Calculated properties

## gaseous MgCl(OH), name: chloro(hydroxo)magnesium
G0W0@ωB97X-D3(BJ)//ωB97X-D3(BJ) results
remark: not checked against measurements
binding energy of occupied level 2, counted from the highest, with levels of like energy grouped: 11.6 eV
binding energy of occupied level 3, counted from the highest, with levels of like energy grouped: 12.7 eV
binding energy of occupied level 4, counted from the highest, with levels of like energy grouped: 16.6 eV
binding energy of occupied level 5, counted from the highest, with levels of like energy grouped: 24.1 eV
binding energy of occupied level 6, counted from the highest, with levels of like energy grouped: 29.7 eV

## gaseous SnMe2, name: dimethyltin
G0W0@ωB97X-D3(BJ)//ωB97X-D3(BJ) results
remark: not checked against measurements
binding energy of occupied level 2, counted from the highest, with levels of like energy grouped: 9.8 eV
binding energy of occupied level 3, counted from the highest, with levels of like energy grouped: 13.6 eV
binding energy of occupied level 4, counted from the highest, with levels of like energy grouped: 14.0 eV
binding energy of occupied level 5, counted from the highest, with levels of like energy grouped: 14.4 eV
binding energy of occupied level 6, counted from the highest, with levels of like energy grouped: 21.6 eV
binding energy of occupied level 7, counted from the highest, with levels of like energy grouped: 22.1 eV

## gaseous InCl2(OCH2CF3), name: dichloro(2,2,2-trifluoroethoxo)indium
G0W0@ωB97X-D3(BJ)//ωB97X-D3(BJ) results
remark: not checked against measurements
binding energy of occupied level 2, counted from the highest, with levels of like energy grouped: 11.5 eV
binding energy of occupied level 3, counted from the highest, with levels of like energy grouped: 12.0 eV
binding energy of occupied level 4, counted from the highest, with levels of like energy grouped: 12.3 eV
binding energy of occupied level 5, counted from the highest, with levels of like energy grouped: 12.4 eV
binding energy of occupied level 6, counted from the highest, with levels of like energy grouped: 13.0 eV
binding energy of occupied level 7, counted from the highest, with levels of like energy grouped: 14.4 eV

## gaseous ZnEt(iBu), name: ethyl(isobutyl)zinc
G0W0@ωB97X-D3(BJ)//ωB97X-D3(BJ) results
remark: not checked against measurements
binding energy of occupied level 2, counted from the highest, with levels of like energy grouped: 10.6 eV
binding energy of occupied level 3, counted from the highest, with levels of like energy grouped: 11.6 eV
binding energy of occupied level 4, counted from the highest, with levels of like energy grouped: 12.1 eV
binding energy of occupied level 5, counted from the highest, with levels of like energy grouped: 12.3 eV
binding energy of occupied level 6, counted from the highest, with levels of like energy grouped: 12.5 eV
binding energy of occupied level 7, counted from the highest, with levels of like energy grouped: 12.9 eV